{"formula": "perovskite PbTiO₃:Zr (4 Zr_Ti per 8 f.u.)", "case": "monoclinic Cc, single special quasirandom structure at zero stress, pseudocubic axes a ≤ b ≤ c", "xc": "r2SCAN+rVV10", "remark": "not checked against measurements; includes local shifts around the defects", "avg. Ti polar shift ∥ a [Å]": 0.085, "polar displacement parallel to b averaged over titanium sites [Å]": 0.201, "c component of the average Ti polar displacement [Å]": 0.201}
{"formula": "zinc-blende ZnS(110) with 1 H₂S per top Zn (⅓ dissociated into SH and H)", "case": "In atom (in C2H6In; bonded to 2 C, and to 2 S of the surface) of the adsorbed product of the step S-H* + InMe3 → S-InMe2* + CH4, surface coverage 0.82 nm⁻²", "xc": "HSE06 ΔSCF on r2SCAN+rVV10 geometries", "remark": "not checked against measurements; the surface is metastable, as it has a lower form; the product may have lower forms", "binding-energy shift ΔE_B of the In 3d5/2 peak from In with 3 C neighbours in trimethylindium vapour [eV]": -1.06}
{"formula": "reaction of [Sn(H₂PO₄)(H₂O)₄]⁺ with H₂PO₄⁻ in water yielding dissolved [Sn(H₂PO₄)₂(H₂O)] plus 3 H₂O", "case": "ligand, in any protonation state: phosphate", "xc": "LC-ωPBE-D3(BJ)/SMD//B3LYP-D4 with no outer waters", "remark": "the same calculation in ωB97M-V/SMD missed its lab check; the method's mean absolute error on like measurements is 10.4 log units", "log K for binding at 25 °C": 12.3}
{"formula": "amorphous In-Ga mixed oxide with a molar In-to-Ga ratio of 2:1", "case": "O atom (neighbours Ga at 1.85 Å (which has 4 O), In at 2.07 Å (6 O), In at 2.18 Å (6 O), In at 2.39 Å (6 O)), quenched structure 7, no defects, broadening of 1 eV, energy axis shifted so the ZnO peak matches experiment", "xc": "r2SCAN with a full core hole", "remark": "such values missed their lab check; a learned potential made the glass", "O K-edge absorption threshold (taken at a cross-section of 0.25 Mb) [eV]": 532.38, "center of mass of the O K-edge XAS spectrum between 528 and 548 eV [eV]": 538.75, "O K-edge NEXAFS peak position (1st of 3) [eV]": 534.2, "O K-edge XAS peak position (peak 2 of 3) [eV]": 537.8, "oxygen K-edge NEXAFS peak position (3rd peak out of 3) [eV]": 546.6}
{"formula": "isolated V adatom on Ir(100)", "xc": "r2SCAN+rVV10", "minimum adatom–Ir distance in the ground-state adsorption geometry [Å]": 2.39, "Δz from the clean surface's topmost atom, at the most stable binding site [Å]": 1.50, "q_Bader at the most stable adsorption site [e]": 1.16, "magnitude of the Hirshfeld atomic spin population N↑ − N↓ of the adatom at the minimum-energy site [Bohr magnetons]": 0.00}
{"formula": "Rh(acac)3* → Rh(acac)2* + acac* on B-precovered Rh(211) (11.2 B/nm²)", "case": "1.78 nm² cell, acac: acetylacetonate", "xc": "harmonic transition-state theory on r2SCAN+rVV10//rev-vdW-DF2", "remark": "the same calculation in rev-vdW-DF2 missed its lab check on clean surfaces' barriers; the energy of spin polarization is rev-vdW-DF2's; DFT didn't follow the whole path; the slab's lower magnetic state isn't used; may be too fast, as any rise to the separated fragments isn't counted", "log10 γ at 300 °C, γ = reaction probability per gas-surface collision": 0.0}
{"formula": "gaseous Al(iBu)Cl2", "case": "name: dichloro(isobutyl)aluminium", "xc": "G0W0@ωB97X-D3(BJ)//ωB97X-D3(BJ)", "BE of occupied level 1 (levels counted from the highest, degeneracies grouped) [eV]": 10.5}
{"formula": "bare tetragonal SrTiO3(001), TiO2-ended", "case": "ordered monolayer of the sulfonic acid C4H10O3S (R-SO3H → RSO3* + H*, R = butyl, H* on a surface anion), coverage 3.3 molecules nm⁻², 1 per surface cell", "xc": "r2SCAN+rVV10 on rev-vdW-DF2 geometries", "remark": "this kind of calculation missed its lab check; such changes were mostly too negative", "WF shift vs. uncoated substrate (flat-band vacuum-level step) [eV]": 0.67}
{"formula": "MoCl₂F₄ + HCl → MoCl₃F₃ + HF (gas-phase protonolysis)", "xc": "ωB97M-V//ωB97X-D3(BJ)", "Eckart tunneling correction factor for the highest transition state at 100 °C": 1.2, "Eckart tunneling correction factor for the highest transition state at 200 °C": 1.1, "Eckart tunneling correction factor for the highest transition state at 300 °C": 1.1, "Eckart tunneling correction factor for the highest transition state at 400 °C": 1.1}
{"formula": "zinc-blende ZnSe", "sg": "F-43m", "case": "In on Zn's site next to interstitial H, charge 0, C3v symmetry, local vibrational mode: the highest of 2, mainly a stretch of In-H", "xc": "PBEsol at r2SCAN's lattice", "harmonic vibrational frequency (64-site supercell, single k-point) [cm-1]": 1427}
{"formula": "B1-MgO/B1-BeO (001) superlattice", "case": "2 and 1 cation planes in turn, stress-free, space group Cm", "xc": "HSE06 on r2SCAN+rVV10 geometries", "remark": "not checked against measurements; the rock-salt cell is probably only metastable; functionals give different forms of the rock-salt cell", "computed energy gap [eV]": 6.20}
{"formula": "the reaction AlClI3* → AlClI2* + I* on Al-terminated D023-ZrAl3(110)", "xc": "RPBE//rev-vdW-DF2", "remark": "an earlier saddle may be higher", "activation energy from the adsorbed reactant [eV]": 0.24}
{"formula": "the transition state of the gas-phase ligand exchange Ni(acac)2 + SiH2I2 → Ni(acac)I + SiH2IOC(CH3)(CHC(CH3)(O))", "case": "triplet path; acac: acetylacetonate", "xc": "ωB97X-D3(BJ)", "Si-O distance (forming bond) [Å]": 1.91, "Mayer bond order of the forming Si-O bond": 0.51}
{"formula": "bare α-Al2O3(1-102)", "case": "etch step *AlCl2 + HCl(g) → *AlCl2-Cl + H (on 1 Cl) (HCl splitting its H-Cl bond; once the site has reacted with 2 HCl), 1.22 nm² cell", "xc": "rev-vdW-DF2//r2SCAN+rVV10", "remark": "not checked against measurements; a lower path may exist", "activation barrier relative to the adsorbed reactants [eV]": 0.72, "energy of the transition state with respect to the infinitely separated reactants [eV]": 0.07}
{"formula": "cyclo[C(CCH2)CHCHCHCH] adsorbed on Ni-terminated δ-Ni2Si(100) (axes b < a < c) precovered with 15.3 Si per nm²", "case": "lateral cell area: 1.05 nm²", "xc": "rev-vdW-DF2", "remark": "this method missed its lab check on clean surfaces; the surface itself rearranges", "adsorption energy (negative values indicate binding) [eV]": -2.41, "change in adsorbate binding energy from the clean surface (positive = weakened, negative = strengthened) [eV]": 0.59}
{"formula": "the aqueous cleavage of the Si-O bond of Si(NH2)(OH)2-OSiH3 (a cluster model of silicon oxynitride) by H3PO4", "case": "3 further explicit waters, etchant at 1 mol/L, an alternative to the lowest path found, associative path", "xc": "ωB97M-V/SMD//B3LYP-D4", "remark": "this method missed its lab check; rough, as a constrained structure stands in for a saddle", "ΔG‡ at 25 °C (maximum rise in G from the reactants or any prior minimum) [kJ/mol]": 70.9}
{"formula": "Al replacing Hf in a stack of amorphous HfO₂ and amorphous SiO₂ between TiN(001) electrodes, O excess 1.7 nm⁻²", "case": "9.3 Å from the electrode's outer plane at interface 1 (with the amorphous HfO2) and 2.9 Å from the boundary between the oxides, in the amorphous HfO2, at a site bonded to 7 O, 8.6×10¹³ per cm²", "xc": "r²SCAN", "remark": "one site in one model; includes a wider rearrangement of the stack; not checked against measurements", "formation energy at the electrode's Fermi level, against fcc Al and hcp Hf [eV]": 0.37}
{"formula": "galena (lead sulphide)", "case": "Ru in an interstitial position", "xc": "r2SCAN+rVV10 with HSE06 band edges", "remark": "a lower state may be missing; spin-orbit coupling matters here, and is left out; less sure for a partly filled d or f shell; a charge may not be stable; this method missed its lab check", "transition level ε(+3/+2) measured from the VBM [eV]": 0.23, "transition level ε(+3/+2) measured down from the CBM [eV]": 0.57}
{"formula": "fluorinated rutile SnO₂(110) slab with 9.3 surface F per nm²", "case": "reaction Sn* + 4 F* + 2 SiBr4(g) → Sn vacancy + SnF2Br2(g) + 2 SiFBr3(g) at a top Sn atom (originally bonded to 5 O and 1 F), A = 1.29 nm² per surface cell", "xc": "r2SCAN+rVV10", "remark": "this method missed its lab check on which materials etch; sensitive to the slab's thickness", "ΔE_overall per atom removed [eV]": 3.69}
{"formula": "substitutional Zr–V_Al pair diffusion along the Σ3 (112)[11̄0] symmetric tilt grain boundary in CsCl-type IrAl", "xc": "r²SCAN", "remark": "not checked against measurements", "segregation energy referenced to the identical defect in bulk IrAl (negative values favor segregation) [eV]": -0.86}
{"formula": "(V_S + F) near the interface of monolayer MoS₂ with an overlying amorphous SiO₂ film", "case": "within 1L MoS₂, 1.5 Å away from interface no. 1", "xc": "HSE06+D3(BJ)", "remark": "one site in one model", "total spin moment in charge state +1 [Bohr magnetons]": 0.00, "length of the shortest bond formed by the F atom, with Mo, charge state +1 [Å]": 2.194, "net atomic charge on the F atom from IAO population analysis, charge state +1 [e]": -0.49}
{"formula": "4H-carborundum", "sg": "P6₃mc", "case": "C–vacancy complex (C_Si–V_Si), at two h-type Si lattice sites, spin moment 1 μB in the +1 charge state and 0 μB in the 0 charge state", "xc": "HSE", "remark": "the same atoms are lower as another defect; may be a broken-symmetry spin state; the spin is unsure", "transition level ε(+1/0) measured from the VBM [eV]": 0.41, "transition level ε(+1/0) measured down from the CBM [eV]": 2.73}
{"formula": "the reaction RuCl4* + Zn* → RuCl3* + ZnCl* on Ru(0001) precovered with 15.7 Zn per nm²", "case": "1.02 nm² cell", "xc": "harmonic transition-state theory on RPBE//rev-vdW-DF2", "remark": "the path's real top is probably higher; the barrier may be too low, as DFT didn't follow the whole path; only an estimate, as no saddle converged; may be too fast, as any rise to the separated fragments isn't counted", "log10 of the site-normalized forward rate constant in s⁻¹ at unit coverages, 200 °C": 13.0, "log10 of the site-normalized forward rate constant in s⁻¹ at unit coverages, 300 °C": 13.1, "log10 of the site-normalized forward rate constant in s⁻¹ at unit coverages, 400 °C": 13.1}
{"formula": "cubic InAs (indium monoarsenide)", "sg": "F4̄3m", "case": "pure shear stress on the (111) plane in the [112̄] direction", "xc": "RPBE", "true shear stress at a shear strain of 21% [GPa]": 2.80, "true shear stress at a shear strain of 24.5% [GPa]": 3.02, "true shear stress at a shear strain of 28% [GPa]": 3.20, "true shear stress at a shear strain of 31.5% [GPa]": 3.33, "true shear stress at a shear strain of 35% [GPa]": 3.40, "true shear stress at a shear strain of 38.5% [GPa]": 3.39}